Simulation summary

Calculations on an In atom (bonded to 6 O; to 5 O without the defect; 2.71 Å from the defect) at interstitial H (charge -1; as a hydroxyl; nearest metals Zn at 2.6 Å, In at 2.6 Å, In at 2.7 Å, Ga at 3.0 Å and In at 3.4 Å) in amorphous InGaZnO4 (cooled at 270 K/ps) with HSE06 on r2SCAN geometries (remark: such values missed their lab check, which had only other elements; a learned potential made the glass; metals trap two of the electrons, and in HSE06 such forms are almost never as stable as charge +1) yield a quadrupole coupling C_Q of ¹¹⁵In of 261 MHz. Calculations on a 6-atom tantalum nucleus on the surface of monolayer MoS$_{2}$ (lowest total energy among the structures sampled, no cluster-surface reaction) with rev-vdW-DF2 (remark: the same calculation in r2SCAN+rVV10 missed its lab check; a much lower form may have been missed; rests on an intact structure that is metastable against reacting with the surface) yield an energy to split into adsorbed clusters of 4 and 2 atoms of 5.16 eV. Calculations on an Y dopant on a Ga site in α-gallium nitride with HSE yield an only stable charge of 0.00 e. With r²SCAN, we obtain for polar orthorhombic (Pca21) ZrO2 with Y on 12.5% of the cation sites and W on 6.25% of the cation sites (stress-free, one quasi-random Zr26Y4W2O64 cell) (remark: not checked against measurements) a lattice constant a of 5.321 Å, a lattice constant b of 5.102 Å and a lattice constant c of 5.124 Å. With RPBE, we obtain for MoSi$_{2}$ (C11b structure) with Mo replaced by Ni at the (112)[1$\bar{1}$0] STGB (solute coverage 1.22 atoms/nm²) (remark: not checked against measurements) a segregation energy from the same sort of site in bulk MoSi2 (negative if bound) (most stable site) of -0.56 eV. Calculations on a pair made of a C dopant on an O site and a C dopant on an O site in monoclinic gallium oxide (charge +2, at a 3-fold site of O, C1 symmetry, local vibrational mode: the only one, mainly a stretch of C-C) with r²SCAN (remark: its lab check passed, but had no case like this) yield a harmonic wavenumber of 1921 cm-1 and a harmonic wavenumber (¹³C in place of ¹²C at both of the defect's C) of 1846 cm-1. With PBEsol ΔSCF on r2SCAN geometries, we obtain for a pair made of C at a substitutional site and the H interstitial in diamond cubic silicon (charge -1, atom: C with 1 H at 1.14 Å and 3 Si at 1.95 to 1.96 Å, part of the defect) (remark: such values missed their lab check; one k-point can split like atoms by about 0.3 eV) a core-level C 1s binding-energy shift (relative to C on Si's site at charge 0) of -1.02 eV. With r²SCAN, we obtain for an O atom (bonded to 1 In, 1 Ga and 1 Zn; 2.65 Å from the defect) at an O vacancy holding two H (charge +2; as one H on metal and a hydroxyl; the missing O was bonded to 2 In and 1 Zn; nearest metals In at 1.9 Å, Zn at 2.3 Å, In at 2.6 Å, Ga at 2.9 Å and Ga at 3.3 Å) in amorphous In-Ga-Zn oxide (In:Ga:Zn = 3:2:1) (remark: such values missed their lab check; a learned potential made the glass) a quadrupole coupling C_Q of ¹⁷O of 3.76 MHz and a field-gradient asymmetry η of 0.74.